Formula & Space group & System & Functional & Remark & Result \\
\hline
polar Pca2₁ phase of ZrO$_{2}$ with 6.25 cat.% Ti & - & (111) film biaxially strained by -3%, one Zr$_{30}$Ti$_{2}$O$_{64}$ SQS, P reversal in 32 f.u., lowest path found, path unconstrained & GGA-PBEsol & not checked against measurements; the path passes a structure below both polar states & switching barrier 12.6 meV per formula unit \\
the reaction H2O* + I* → HI* + OH* on Al-terminated Al3Ti(110) & - & - & r2SCAN+rVV10//rev-vdW-DF2 & the same calculation in rev-vdW-DF2 missed its lab check; a lower minimum lies just before the saddle & activation barrier from the separately adsorbed reactants 0.73 eV \\
InP & F-43m & ordered alloy with Sc on 1 of 8 In sites, neutral In7ScP8 cell of symmetry F-43m, in tension along [111], other stresses relaxed & r²SCAN & - & volume change (at 15% tensile strain) 9.0 %; volume change (at 16.8% tensile strain) 10.6 %; volume change (at 17.5% tensile strain) 11.3 %; volume change (at 18.8% tensile strain) 12.6 %; volume change (at 20% tensile strain) 14.1 % \\
α-cristobalite SiO$_{2}$(101) with single silanols (one OH per surface Si) at 4.9 per nm² & - & reaction O-Si(nPr)Cl2* + H → O-SiCl2* + C3H8 (ligand's removal by a hydrogen atom; following O-H* + Si(nPr)Cl3 → O-Si(nPr)Cl2* + HCl; the grafted Si is bonded to one O of the surface), 1.63 nm² slab cell & r2SCAN+rVV10 & - & zero-point correction to the activation barrier (from the adsorbed state) 0.05 eV; zero-point correction to the transition-state energy (relative to the separated reactants) 0.07 eV; zero-point correction to the adsorption energy before reaction 0.02 eV; zero-point correction to the reaction energy (from the separated reactants to the separated products) 0.22 eV \\
amorphous In-Ga-Zn-O (In:Ga:Zn = 1:2:1) & - & Ga atom (bonded to 5 O; 2.72 Å from the defect) at an O vacancy holding two H (charge +2; as one H on metal and a hydroxyl; the missing O was bonded to 1 In, 2 Ga and 1 Zn; nearest metals Zn at 1.8 Å, In at 2.0 Å, Ga at 2.4 Å, Ga at 2.8 Å and Ga at 3.2 Å) & r²SCAN & such values missed their lab check; a learned potential made the glass; includes a lasting rearrangement of the glass & quadrupole coupling C_Q of ⁷¹Ga 16.0 MHz; field-gradient asymmetry η 0.55 \\
Ca-doped polar orthorhombic HfO$_{2}$ (Pca2₁) with Ca on 6.25% of cation sites and charge-compensating vacancies on 3.12% of O sites & - & (111) film, ε$_{xx}$ = ε$_{yy}$ = -2%, single SQS cell (Hf$_{30}$Ca$_{2}$O$_{62}$) & r2SCAN+rVV10 & - & density 10.191 g/cm³; effective polar phonon frequency 316 cm-1 \\
indium gallium zinc oxide & P2/m & vacancy–W complex (VZn–WIn), Ga and Zn arranged in rows, +1 charge state, 6-fold oxygen-coordinated In site, bond lengths 2.17 to 2.23 Å & r²SCAN & such values missed their lab check & initial-state O 1s binding-energy shift from the perfect crystal (one atom 1.1 Å from the defect's centre) 1.31 eV; initial-state O 1s binding-energy shift from the perfect crystal (one atom 1.5 Å from the defect's centre) 0.64 eV; initial-state O 1s binding-energy shift from the perfect crystal (one atom 2.6 Å from the defect's centre, the lower in value of 2 sorts there) 1.02 eV; initial-state O 1s binding-energy shift from the perfect crystal (one atom 2.6 Å from the defect's centre, the higher in value of 2 sorts there) 1.16 eV; initial-state O 1s binding-energy shift from the perfect crystal (one atom 3.0 Å from the defect's centre) 0.70 eV; initial-state O 1s binding-energy shift from the perfect crystal (one atom 3.1 Å from the defect's centre, the lower in value of 2 sorts there) -0.73 eV \\
F on O's site in amorphous In-Ga oxide (In:Ga = 1:1) & - & at an O site originally bonded to Ga at 1.84 Å, Ga at 1.86 Å, In at 2.08 Å, Fermi level at the conduction band minimum, against ½F2 and ½O2 & HSE06 (relaxed in HSE06) & a learned potential made the glass; not checked against measurements; one site in one model; includes a lasting rearrangement of the glass & formation energy (charge -1) 1.67 eV \\
amorphous Si-O-C network in which 9% of the atoms are C and none are H (model stoichiometry Si$_{42}$C$_{10}$O$_{64}$) & - & reaction Si-O + H2 → Si-H + H-O of one molecule with one Si-O bond, at one 1.68 Å bond picked for a low product, with the attacked Si bonded to 3 O and 1 C, and the leaving O to 2 Si at an angle of 125° to the bond, in the product & r2SCAN+rVV10 & the glass is a bond-switching model & Bader charge of the attacked Si 3.00 e; Bader charge of the leaving O -1.45 e; Bader charge of the molecule's attacking H -0.65 e; Bader charge of the transferred H 0.64 e \\
the gas-phase dissociative electron attachment e⁻ + SeCl(NEtMe) → SeCl⁻ + NEtMe & - & - & CCSD(T)//ωB97X-D3(BJ) & not checked against measurements & thermochemical threshold energy at 0 K -0.05 eV \\
RuTi & Pm-3m & Al diffusing by the vacancy mechanism, Ru-site substitutional–vacancy pair, vacancy also on the Ru site & r²SCAN & a structure wasn't relaxed in its final electronic state & Bader charge of Al (in the lowest state) 0.13 e; magnetic moment of Al (in the lowest state) 0.0 μB; relaxation volume (in the lowest state) -1.2 Å³; shortest Al-Ti distance (in the lowest state) 2.69 Å; shortest Al-Ru distance (in the lowest state) 3.01 Å \\
bare W(110) slab & - & reaction Hf(NMe2)4 → Hf(NMe2)3* + NMe2* (Hf(NMe2)4 = tetrakis(dimethylamido)hafnium) at a full inhibitor layer of methoxytrimethylsilane (bound by SiMe3(OMe) → SiC4H11O* + ½ H2; 2.7 per nm²), lateral cell area: 1.48 nm² & r2SCAN+rVV10 & the inhibitors move aside, over an unknown barrier & reacting Hf-N distance at the transition state 2.96 Å; reacting N-W distance at the transition state 2.25 Å \\
4H-SiC(0001), with one OH on each top Si atom, after replacing 6.1 OH per nm² by F & - & reaction OH(surface) + 1/2 F2(g) → F(surface) + 1/2 O2(g) + 1/2 H2(g), 0.98 nm² cell & r2SCAN+rVV10 & this method missed its lab check on metals; on the hexagonally stacked one of this polytype's two terraces; the starting surface has a lower form & mean reaction energy (from zero up to this coverage) -0.57 eV \\
reaction MoO* → Mo* + O* on Mo(110) precovered with 10.7 O per nm² & - & simulation cell of 1.12 nm² in the surface plane & harmonic transition-state theory on optB88-vdW//rev-vdW-DF2 & the same calculation in rev-vdW-DF2 missed its lab check on clean surfaces' barriers; the layer rearranges into a higher form than its reference, and a lower one may exist; an adsorbed state may be short-lived; the layer has a lower arrangement that the search missed; the saddle has no imaginary mode on a rigid slab; may be too fast, as any rise to the separated fragments isn't counted & log10 of the forward rate constant in s⁻¹ (200 °C) 3.2; log10 of the forward rate constant in s⁻¹ (300 °C) 4.9; log10 of the forward rate constant in s⁻¹ (400 °C) 6.1 \\
ScAlGe & Cmcm & axes a < c < b & r2SCAN + Boltzmann transport with electron-phonon scattering & this method missed its lab check on Hall coefficients for a constant mean free path & ordinary weak-field Hall coefficient at 295 K (negative if electron-like) (field along a) -1.28 ×10⁻¹⁰ m³/C; ordinary weak-field Hall coefficient at 295 K (negative if electron-like) (field along b) -3.76 ×10⁻¹⁰ m³/C; ordinary weak-field Hall coefficient at 295 K (negative if electron-like) (field along c) 5.15 ×10⁻¹⁰ m³/C; ordinary weak-field Hall coefficient at 295 K (negative if electron-like) (averaged over directions) 0.033 ×10⁻¹⁰ m³/C \\
bare Si(001)-2×1 slab with Ge substituted for all Si in the three topmost layers & - & reaction SiH2Cl2(g) → SiHCl2* + H* (dissociative adsorption) at the two atoms of one dimer (bare Ge and bare Ge), 2.36 nm² slab cell & r2SCAN+rVV10 & - & zero-point correction to the activation barrier (from the adsorbed state) -0.06 eV; zero-point correction to the transition-state energy (relative to the separated reactants) -0.04 eV; zero-point correction to the adsorption energy before reaction 0.01 eV; zero-point correction to the reaction energy (from the separated reactants to the product) 0.00 eV \\
Ru(CH$_{3}$C(CH$_{2}$)C(CH$_{2}$)CH$_{2}$)(CO)$_{3}$ surface species on the (10-15) facet of Ru & - & - & RPBE//rev-vdW-DF2 & the same calculation in rev-vdW-DF2 missed its lab check; some starts fell apart, so it may be short-lived & formation energy (against Ru(s), CH4(g), H2O(g) and H2(g)) 11.03 eV \\
monoclinic cobalt monogermanide & - & r2SCAN-relaxed structure, b < c < a & r2SCAN + Boltzmann transport with a constant mean free path & this method missed its lab check; so anisotropic that a polycrystal's value can lie far from the mean & ordinary weak-field Hall coefficient at 295 K (negative if electron-like) (averaged over directions) 0.546 ×10⁻¹⁰ m³/C \\
a-Al$_{2}$O$_{3}$ slab with 7.2 surface OH per nm² & - & reaction Mo(MeCp)(CO)2(NO) → Mo(MeCp)(CO)(NO)* + CO (Mo(MeCp)(CO)2(NO) = dicarbonyl(methylcyclopentadienyl)(nitrosyl)molybdenum) at a full inhibitor layer of aniline (bound by aniline + OH* → C6H6N* + H2O; 4.5 per nm²), 1.11 nm² slab cell, gas phase at 10 Pa & transition-state theory on r2SCAN+rVV10 & not checked against measurements; a structure isn't fully relaxed; a surface atom is drawn up, over an unknown barrier; from a constrained structure, not a true saddle; one patch of a glass that a learned potential made; the final products' energy is unknown; the slab has a lower form; with estimated vibrations & log10 of the net rate per site in s⁻¹, ignoring competing reactions (150 °C) -70.3; log10 of the net rate per site in s⁻¹, ignoring competing reactions (250 °C) -57.4; log10 of the net rate per site in s⁻¹, ignoring competing reactions (350 °C) -48.6 \\
θ-copper dialuminide & - & Ir substituting for Cu (IrCu) & RPBE & not checked against measurements & lowest principal value of the elastic dipole (positive if it expands the crystal) 1.9 eV; middle principal value of the elastic dipole (positive if it expands the crystal) 1.9 eV; highest principal value of the elastic dipole (positive if it expands the crystal) 2.2 eV \\
amorphous In-Ga-Zn-O (In:Ga:Zn = 2:1:3) & - & In atom (bonded to 6 O; to 5 O without the defect; 3.81 Å from the defect) at an O vacancy holding two H (charge 0; as two H on metals; the missing O was bonded to 1 In and 2 Zn; nearest metals Zn at 2.2 Å, In at 2.2 Å, Zn at 2.4 Å, In at 2.9 Å and Zn at 3.2 Å) & LAK on r2SCAN geometries & such values missed their lab check, which had only other elements; a learned potential made the glass; the sign means little, as η is near 1 & quadrupole coupling C_Q of ¹¹⁵In 161 MHz \\
amorphous In-Ga oxide (In:Ga = 1:5) & - & O atom (bonded to 1 In and 2 Ga; 2.74 Å from the defect) at an O vacancy (charge 0; the missing O was bonded to 3 Ga; nearest metals Ga at 1.4 Å, Ga at 1.5 Å, Ga at 2.3 Å, Ga at 2.7 Å and Ga at 3.4 Å) & r²SCAN & such values missed their lab check; a learned potential made the glass; includes a lasting rearrangement of the glass & quadrupole coupling C_Q of ¹⁷O 5.35 MHz; field-gradient asymmetry η 0.46 \\
alpha-Si3N4 & P31c & Nb on Si's site, on the 6c site with 4 N neighbours at a mean 1.74 Å & r2SCAN with HSE06 band edges & a further charge may be stable; this method missed its lab check & highest stable charge 1 e; lowest stable charge -3 e \\
zinc-blende indium monoarsenide & - & Y substituting for In (YIn), neutral charge state & GGA-PBEsol & the host's gap nearly or wholly closes in this functional & on-site force constant of Y (in any direction) 8.6 eV/Å² \\
W_3/GaN(10-10) (clean surface) & - & putative global minimum, unreacted with the surface & rev-vdW-DF2 & the same calculation in r2SCAN+rVV10 missed its lab check & binding energy per atom against isolated adatoms (positive if bound) 0.85 eV; energy per atom relative to the bulk metal 2.92 eV; binding energy per atom against free atoms (positive if bound) 5.81 eV \\
gas-phase dissociative ionization e⁻ + LaH(NHMe)2 → LaH(NHMe) + NHMe⁺ (rearranged) + 2 e⁻ & - & - & B2GP-PLYP-D3(BJ)//ωB97X-D3(BJ) & not checked against measurements & thermochemical threshold energy at 0 K 9.72 eV \\
niobium(III) nitride & P-6m2 & Cu interstitial defect (Cu$_{\mathrm{i}}$) & optB86b-vdW on r2SCAN geometries & not checked against measurements & solution energy (against bulk Cu) 6.92 eV \\
perovskite BaTiO3 & - & (001) film at 0% biaxial strain, space group R3m & r2SCAN+rVV10 & not checked against measurements & mean bond length of Ba 2.829 Å; shortest bond of Ba 2.769 Å; effective coordination number of Ba 11.9; largest displacement of Ba from its ideal site 0.10 Å; mean bond length of Ti 1.952 Å; shortest bond of Ti 1.878 Å \\
W(CO)$_{4}$⁻ formation through loss of neutral PH$_{3}$ in DEA to gaseous W(CO)$_{4}$(PH$_{3}$) & - & - & ωB97M-V//ωB97X-D3(BJ) & not checked against measurements & thermochemical threshold energy at 0 K -0.29 eV \\
second transition state for cleavage of the Si–O bond in the SiO$_{2}$ cluster model Si(OSiH$_{3}$)$_{2}$F-OSiH$_{3}$ by H$_{2}$PO$_{4}$⁻ in water & - & 3 further explicit waters, etchant at 1 mol/L, associative path; at this point: Si-O breaks and H transfer & ωB97M-V/SMD//B3LYP-D4 & - & Si-O Wiberg bond order (bond to the leaving group) 0.40; intrinsic atomic orbital charge on the central Si 1.91 e; intrinsic atomic orbital charge on the leaving O -0.90 e \\
Ti adsorbed on free-standing single-layer h-BN & - & - & rev-vdW-DF2 & such values missed their lab check & transition level above valence band (+2/+1) -1.64 eV; transition level relative to the vacuum level (+2/+1) -7.61 eV; transition level above valence band (+1/0) 1.60 eV; transition level relative to the vacuum level (+1/0) -4.37 eV \\
the gas-phase dissociative ionization e⁻ + BCl2Br → BClBr + Cl⁺ + 2 e⁻ & - & - & CCSD(T)//ωB97X-D3(BJ) & not checked against measurements & thermochemical threshold energy at 0 K 17.91 eV \\